Simulation summary

[HSE06 ΔSCF on r2SCAN geometries] Si-I, Bi_Si-N_Si complex, charge 0, atom: Bi with 3 Si at 2.63 Å and 1 N at 2.97 Å, part of the defect (remark: such values missed their lab check, which had only other elements; one k-point can split like atoms by about 0.3 eV; the frozen core may make Bi's shifts too large): core-level Bi 4f binding-energy shift (relative to Bi on Si's site at charge +1) = -1.02 eV